Compound & Space group & System & Theory & Typical d$_{NN}$(Co–Co) [Å] & Typical nearest-neighbor distance from Co to Ru [Å] & Typical d$_{NN}$(Ru–Ru) [Å] \\
\hline
Ru & P6$_{3}$/mmc, No. 194 & random distribution of Co on the Ru sublattice, 12.0 per 100 host sites, ferromagnetic initial configuration & PBEsol & 2.61 & 2.56 & 2.59 \\